Compound & Symmetry & System & expt. & Functional & Remark & Result \\
\hline
V2MoS4Se2 & P3m1 & - & - & OFR2 & - & net magnetic moment μ 0.2 μ_B/atom \\
Co6HfTaTiSi6 & Fmm2 & - & - & r2SCAN+rVV10 & - & average DOS within approximately ±0.4 eV of the Fermi level 0.484 states/eV per atom \\
orthorhombic cesium lead bromide & - & -2.4% axial strain in the [010] direction & - & MGGAC & - & absorption edge at α = 10 μm⁻¹ 4.564 eV; reflectance R at λ = 589 nm 10.66 %; n(589 nm) 1.970; extinction coefficient κ (λ = 589 nm) 0.000; n(193 nm) 1.872; extinction coefficient κ (λ = 193 nm) 1.313 \\
PdGeS & Pca2_1 & (010) plane strained biaxially by -0.75% & - & DFT-PBEsol & - & absorption edge at α = 10 μm⁻¹ 0.958 eV; reflectance R at λ = 589 nm 54.79 %; n(589 nm) 4.898; extinction coefficient κ (λ = 589 nm) 2.924; n(193 nm) 1.448; extinction coefficient κ (λ = 193 nm) 1.819 \\
ZnTl3AsSe4 & P1 & (001) plane strained biaxially by +1% & - & DFT-r2SCAN & - & average volume per atom 30 Å3/atom \\
Pd5AuBi & P4/mmm & - & - & PBEsol+DMFT & - & largest long-lived d-shell local moment in the paramagnetic state 0.030 Bohr magnetons; largest equal-time local magnetic moment of any d shell 0.654 Bohr magnetons; quasiparticle mass renormalisation 1.042 \\
B2NP & Pmn2_1 & - & - & SOGGA11 & - & average volume per atom 8 Å3/atom \\
MgGa2SiN4 & Pmm2 & - & - & DFT-r2SCAN & - & θD from elastic constants 704.3 K \\
LaTiNO2 & I2_12_12_1 & (001) plane strained biaxially by +1% & - & DFT-PBEsol & doubtful & hole effective mass (harmonic mean over directions) 0.939 m_e \\
CrIr2Zn & P4/mmm & - & - & DFT-r2SCAN & - & B0 256 GPa \\
Hf2IrPdSi2 & P2_1/c & - & - & DFT-HSE06 & doubtful: it includes the strain energy of another functional's geometry & formation energy from the elements -1.2 eV/atom \\
Yb2AgAuIn4 & Amm2 & -1.5% axial strain in the [010] direction & - & DFT-r2SCAN & - & largest Ag–ligand distance in the first coordination shell 3.236 Å; mean strain normal to the load axis 0.600 % \\
YbRuSe3 & Pnma & - & - & DFT-r2SCAN & - & average volume per atom 21 Å3/atom \\
niobium carbide (NbC) & P-6m2 & - & NbC (Fm-3m): shear modulus = 167 GPa (average shear modulus), Young's modulus = 580 GPa & MACE-MPA-0 (machine-learned potential) & - & modulus of rigidity (Hill average) 81.53 GPa; Hill Young's modulus EH 226.4 GPa; elastic tensor component C11 469.1 GPa; elastic tensor component C12 271.7 GPa; elastic tensor component C13 247.4 GPa; elastic tensor component C33 583.6 GPa \\
Sn4S4Se3Te & P3m1 & - & - & rev-vdW-DF2 & - & average DOS within approximately ±0.4 eV of the Fermi level 0.213 states/eV per atom \\
Ca2Al2Se5 & P-3m1 & - & - & DFT (LDA) & - & hole effective mass (harmonic mean over directions) 0.511 m_e \\
NaGaTe2 & I4/mcm & - & - & DFT-r2SCAN & - & B0 24 GPa \\
C4O2S4 & P2_1/c & - & - & DFT (LDA) & - & electron effective mass m* 1.65 m_e \\
BaCrPO6 & P312 & cell parameters taken from BaMoPO6 & - & DFT-r2SCAN & - & avg. NN distance rNN 1.869 Å; average distance from the Cr site to its 6 nearest neighbors 1.906 Å \\
Al4SnGeTe2 & I-4 & - & - & ωB97X & - & calculated Eg 5.5 eV \\
TaCoS2 & P2_1/c & external pressure of 6 GPa & - & r2SCAN+D3(BJ) & - & net magnetic moment μ 0.2 μ_B/atom \\
Mo4Te5S3 & Cm & - & - & DD-r2SCANH & - & calculated Eg (direct) 1.330 eV \\
UBi2O6 & P-3m1 & +1% biaxial strain in the (0001) plane & - & DFT-r2SCAN & without LO-TO splitting & highest phonon wavenumber at q = 0 (without LO–TO splitting) 644 1/cm \\
Ir3Fe & Cmcm & (001) plane strained biaxially by +2% & - & DFT-PBEsol & - & average volume per atom 14 Å3/atom \\